Simulation summary

formula & space group & system & method & remark & result \\
\hline
Al7BN8 & Cm & Cr on B's site, an ordered alloy & r²SCAN & - & r$_{min}$(Cr–N), charge state q = -2 2.13 Å; distance of the Cr atom from the lattice site, charge -2 0.08 Å \\
reaction Si(SiH$_3$)(OH)$_2$-SiH$_3$ + HF (Si-Si cleavage, aqueous, Si cluster model) & - & extra explicit waters: 4, etchant: 1 M, mechanism: associative & B3LYP-D4/C-PCM & this method missed its lab check & free energy rise between the two structures that determine the ωB97M-V barrier (25 °C) 85.6 kJ/mol \\